DFT results

An In atom (bonded to 5 O at 2.06 to 2.29 Å) in amorphous In-Ga-Zn oxide (In:Ga:Zn = 10:1:1) (defect-free, quenched sample 1) was studied in LAK on r²SCAN geometries (remark: such values missed their lab check, which had only other elements; a learned potential made the glass; the sign means little, as η is near 1), where its quadrupole coupling constant C_Q of ¹¹⁵In equals 179 MHz.
An In atom (bonded to 6 O; 3.62 Å from the defect) at an O vacancy holding one H (charge -1; as H on metal; the missing O was bonded to 3 In and 1 Ga; nearest metals Ga at 1.3 Å, In at 1.7 Å, In at 2.6 Å, In at 2.6 Å and In at 3.7 Å) in a-In-Ga-O (cation ratio In:Ga = 3:1) was studied in LAK on r²SCAN geometries (remark: such values missed their lab check, which had only other elements; a learned potential made the glass; metals trap two of the electrons, and in HSE06 such forms are almost never as stable as charge +1), where its quadrupole coupling constant C_Q of ¹¹⁵In equals -121 MHz.
Within r2SCAN meta-GGA, an In atom (bonded to 5 O; 3.94 Å from the defect) at interstitial H (charge -1; as a hydroxyl; nearest metals In at 2.6 Å, In at 2.7 Å, In at 2.8 Å, In at 2.9 Å and In at 2.9 Å) in a-In-Zn-O (cation ratio In:Zn = 5:1) (remark: such values missed their lab check, which had only other elements; a learned potential made the glass; it may ionize in a larger cell; metals trap two of the electrons, and in HSE06 such forms are almost never as stable as charge +1; includes a lasting rearrangement of the glass) is found to have a quadrupole coupling constant C_Q of ¹¹⁵In of 99 MHz and a quadrupole asymmetry parameter η of 0.42.
Within HSE06 on r²SCAN geometries, an In atom (bonded to 5 O; 3.26 Å from the defect) at interstitial H (charge -1; as a hydroxyl; nearest metals Zn at 2.5 Å, In at 2.6 Å, In at 2.7 Å, Zn at 2.8 Å and In at 2.8 Å) in amorphous In-Zn oxide (In:Zn = 1:1) (remark: such values missed their lab check, which had only other elements; a learned potential made the glass; it may ionize in a larger cell; metals trap two of the electrons, and in HSE06 such forms are almost never as stable as charge +1; includes a lasting rearrangement of the glass) is found to have a quadrupole coupling constant C_Q of ¹¹⁵In of 191 MHz.
An In atom (bonded to 6 O; 3.80 Å from the defect) at an O vacancy (charge +2; the missing O was bonded to 3 In; nearest metals In at 2.1 Å, In at 2.3 Å, In at 2.9 Å, Zn at 2.9 Å and Zn at 3.1 Å) in a-In-Zn-O (cation ratio In:Zn = 1:5) was studied in LAK on r²SCAN geometries (remark: such values missed their lab check, which had only other elements; a learned potential made the glass; includes a lasting rearrangement of the glass), where its quadrupole coupling constant C_Q of ¹¹⁵In equals -137 MHz.
Within r2SCAN meta-GGA, an In atom (neighbours O at 2.08, 2.15, 2.20, 2.24 and 2.26 Å; H at 1.84 Å; nearest metal Zn at 2.94 Å; 1.84 Å from the defect) at interstitial H (charge -1; as H on metal; nearest metals In at 1.8 Å, Zn at 1.9 Å, Zn at 1.9 Å, Zn at 2.3 Å and Ga at 3.2 Å) in amorphous indium gallium zinc oxide with an atomic ratio of In:Ga:Zn = 2:1:1 (remark: such values missed their lab check, which had only other elements; a learned potential made the glass; usually not the lowest form at this charge) is found to have a quadrupole coupling constant C_Q of ¹¹⁵In of 216 MHz and a quadrupole asymmetry parameter η of 0.25.
Within r2SCAN meta-GGA, an In atom (with a share of the trapped electrons; neighbours O at 2.17, 2.18, 2.22 and 2.25 Å; nearest metal In at 2.94 Å; 3.19 Å from the defect) at interstitial H (charge -1; as a hydroxyl; nearest metals Zn at 2.2 Å, Ga at 2.2 Å, Ga at 2.6 Å, Zn at 2.8 Å and In at 3.1 Å) in InGaZnO4 with an amorphous structure (remark: such values missed their lab check, which had only other elements; a learned potential made the glass; metals trap two of the electrons, and in HSE06 such forms are almost never as stable as charge +1; includes a lasting rearrangement of the glass) is found to have a quadrupole coupling constant C_Q of ¹¹⁵In of 240 MHz and a quadrupole asymmetry parameter η of 0.40.
An In atom (bonded to 5 O; 3.35 Å from the defect) at interstitial H (charge +1; as a hydroxyl; nearest metals In at 2.5 Å, In at 2.6 Å, In at 2.7 Å, In at 2.8 Å and In at 3.0 Å) in In2O3 with an amorphous structure was studied in r2SCAN meta-GGA (remark: such values missed their lab check, which had only other elements; a learned potential made the glass), where its quadrupole coupling constant C_Q of ¹¹⁵In equals 301 MHz and its quadrupole asymmetry parameter η equals 0.55.
Within r2SCAN meta-GGA, an In atom (bonded to 5 O; 3.78 Å from the defect) at an O vacancy holding two H (charge 0; as two H on metals; the missing O was bonded to 2 In and 2 Zn; nearest metals Zn at 1.9 Å, In at 2.2 Å, Zn at 2.5 Å, In at 2.5 Å and Zn at 3.0 Å) in amorphous indium gallium zinc oxide with an atomic ratio of In:Ga:Zn = 3:1:1 (remark: such values missed their lab check, which had only other elements; a learned potential made the glass) is found to have a quadrupole coupling constant C_Q of ¹¹⁵In of 293 MHz and a quadrupole asymmetry parameter η of 0.46.
An In atom (bonded to 6 O at 2.13 to 2.27 Å) in amorphous In-Zn oxide (In:Zn = 2:1) (defect-free, quenched sample 2) was studied in LAK on r²SCAN geometries (remark: such values missed their lab check, which had only other elements; a learned potential made the glass), where its quadrupole coupling constant C_Q of ¹¹⁵In equals 151 MHz.
An In atom (with a share of the trapped electrons; neighbours O at 2.16, 2.18, 2.19 and 2.38 Å; nearest metal In at 2.86 Å; 2.07 Å from the defect) at an O vacancy holding one H (charge -1; as H on metal; the missing O was bonded to 1 In, 1 Ga and 2 Zn; nearest metals In at 1.7 Å, In at 2.1 Å, Zn at 2.2 Å, Ga at 2.7 Å and Zn at 3.2 Å) in amorphous indium gallium zinc oxide with an atomic ratio of In:Ga:Zn = 1:1:2 was studied in LAK on r²SCAN geometries (remark: such values missed their lab check, which had only other elements; a learned potential made the glass; metals trap two of the electrons, and in HSE06 such forms are almost never as stable as charge +1; includes a lasting rearrangement of the glass), where its quadrupole coupling constant C_Q of ¹¹⁵In equals -269 MHz and its quadrupole asymmetry parameter η equals 0.68.
Within r²SCAN with semicore states, an In atom (bonded to 6 O at 2.11 to 2.28 Å) in amorphous indium gallium zinc oxide with an atomic ratio of In:Ga:Zn = 2:1:2 (pristine, quenched model 4) (remark: such values missed their lab check, which had only other elements; a learned potential made the glass) is found to have a quadrupole coupling constant C_Q of ¹¹⁵In of 155 MHz.
An In atom (bonded to 6 O at 2.06 to 2.63 Å) in amorphous indium gallium zinc oxide with an atomic ratio of In:Ga:Zn = 3:1:2 (pristine, quenched model 6) was studied in r²SCAN with semicore states (remark: such values missed their lab check, which had only other elements; a learned potential made the glass), where its quadrupole coupling constant C_Q of ¹¹⁵In equals 295 MHz.
An In atom (bonded to 5 O; 2.56 Å from the defect) at interstitial H (charge +1; as a hydroxyl; nearest metals Ga at 2.4 Å, In at 2.6 Å, In at 2.7 Å, In at 2.9 Å and In at 3.0 Å) in amorphous indium gallium zinc oxide with an atomic ratio of In:Ga:Zn = 1:2:1 was studied in LAK on r²SCAN geometries (remark: such values missed their lab check, which had only other elements; a learned potential made the glass), where its quadrupole coupling constant C_Q of ¹¹⁵In equals -273 MHz.
An In atom (bonded to 4 O; 3.75 Å from the defect) at interstitial H (charge -1; as H on metal; nearest metals Zn at 1.7 Å, Zn at 1.8 Å, In at 2.1 Å, Zn at 3.1 Å and Zn at 3.7 Å) in amorphous In-Zn oxide (In:Zn = 1:2) was studied in HSE06 on r²SCAN geometries (remark: such values missed their lab check, which had only other elements; a learned potential made the glass; usually not the lowest form at this charge), where its quadrupole coupling constant C_Q of ¹¹⁵In equals 255 MHz.
An In atom (with a share of the trapped electrons; neighbours O at 2.19, 2.20, 2.24, 2.28 and 2.63 Å; nearest metal Ga at 2.78 Å; 1.84 Å from the defect) at an O vacancy (charge 0; the missing O was bonded to 2 In and 1 Ga; nearest metals Ga at 1.4 Å, In at 1.8 Å, In at 2.3 Å, Zn at 2.7 Å and Zn at 3.4 Å) in amorphous In-Ga-Zn oxide (In:Ga:Zn = 4:2:3) was studied in LAK on r²SCAN geometries (remark: such values missed their lab check, which had only other elements; a learned potential made the glass; the sign means little, as η is near 1), where its quadrupole coupling constant C_Q of ¹¹⁵In equals -241 MHz and its quadrupole asymmetry parameter η equals 0.92.
Within LAK on r²SCAN geometries, an In atom (bonded to 6 O at 2.14 to 2.32 Å) in amorphous indium gallium zinc oxide with an atomic ratio of In:Ga:Zn = 5:1:6 (pristine, quenched model 4) (remark: such values missed their lab check, which had only other elements; a learned potential made the glass) is found to have a quadrupole coupling constant C_Q of ¹¹⁵In of -170 MHz.
Within HSE06 on r²SCAN geometries, an In atom (bonded to 6 O at 2.07 to 2.49 Å) in amorphous In-Ga-Zn oxide (In:Ga:Zn = 2:2:1) (defect-free, quenched sample 8) (remark: such values missed their lab check, which had only other elements; a learned potential made the glass) is found to have a quadrupole coupling constant C_Q of ¹¹⁵In of -299 MHz.
Within r2SCAN meta-GGA, an In atom (bonded to 6 O at 2.16 to 2.36 Å) in amorphous indium gallium zinc oxide with an atomic ratio of In:Ga:Zn = 1:1:4 (pristine, quenched model 4) (remark: such values missed their lab check, which had only other elements; a learned potential made the glass) is found to have a quadrupole coupling constant C_Q of ¹¹⁵In of 184 MHz and a quadrupole asymmetry parameter η of 0.16.
Within HSE06 on r²SCAN geometries, an In atom (bonded to 7 O at 2.05 to 2.56 Å) in a-In-Ga-O (cation ratio In:Ga = 1:2) (pristine, quenched model 1) (remark: such values missed their lab check, which had only other elements; a learned potential made the glass; the sign means little, as η is near 1) is found to have a quadrupole coupling constant C_Q of ¹¹⁵In of -163 MHz.
An In atom (bonded to 4 O; to 5 O without the defect; 2.72 Å from the defect) at an O vacancy (charge +2; the missing O was bonded to 1 In and 2 Ga; nearest metals Ga at 2.6 Å, In at 2.7 Å, Ga at 3.1 Å, Ga at 3.3 Å and Zn at 3.4 Å) in amorphous In-Ga-Zn oxide (In:Ga:Zn = 1:4:1) was studied in HSE06 on r²SCAN geometries (remark: such values missed their lab check, which had only other elements; a learned potential made the glass; includes a lasting rearrangement of the glass), where its quadrupole coupling constant C_Q of ¹¹⁵In equals 261 MHz.
An In atom (bonded to 5 O; 3.57 Å from the defect) at interstitial H (charge +1; as a hydroxyl; nearest metals Ga at 2.6 Å, In at 2.6 Å, Ga at 2.7 Å, In at 2.8 Å and In at 3.0 Å) in amorphous indium gallium zinc oxide with an atomic ratio of In:Ga:Zn = 2:3:1 was studied in r2SCAN meta-GGA (remark: such values missed their lab check, which had only other elements; a learned potential made the glass), where its quadrupole coupling constant C_Q of ¹¹⁵In equals -200 MHz and its quadrupole asymmetry parameter η equals 0.41.
An In atom (bonded to 6 O at 2.11 to 2.37 Å) in amorphous indium gallium zinc oxide with an atomic ratio of In:Ga:Zn = 5:1:3 (pristine, quenched model 1) was studied in LAK on r²SCAN geometries (remark: such values missed their lab check, which had only other elements; a learned potential made the glass), where its quadrupole coupling constant C_Q of ¹¹⁵In equals 217 MHz.
An In atom (bonded to 6 O; 3.51 Å from the defect) at an O vacancy holding one H (charge +1; as H on metal; the missing O was bonded to 1 In and 2 Zn; nearest metals Zn at 2.0 Å, Zn at 2.2 Å, In at 2.5 Å, Zn at 3.0 Å and In at 3.1 Å) in amorphous indium gallium zinc oxide with an atomic ratio of In:Ga:Zn = 2:1:3 was studied in HSE06 on r²SCAN geometries (remark: such values missed their lab check, which had only other elements; a learned potential made the glass), where its quadrupole coupling constant C_Q of ¹¹⁵In equals 222 MHz.